Calculated properties

[r2SCAN-L] Zr2Zn2GaAl [P-6m2], (11-20) surface plane, film 8.5 angstroms in thickness (remark: doubtful: it includes the strain energy of another functional's geometry): specific surface energy = 1.6 J m-2
[WC] La4RhPd [P4/mcc], (101) surface plane, film 7.1 angstroms in thickness (remark: doubtful: it includes the strain energy of another functional's geometry): specific surface energy = 1.0 J m-2
[SCAN+rVV10] Pd2Au5Ag2 [C2/m], (001) surface plane, film 8.1 angstroms in thickness (remark: doubtful: it includes the strain energy of another functional's geometry): specific surface energy = 1.5 J m-2
[SevenNet-l3i5 (machine-learned potential)] MnIr2Al3 [P4/mmm], (110) surface, 8.3 Å film: specific surface energy = 1.4 J m-2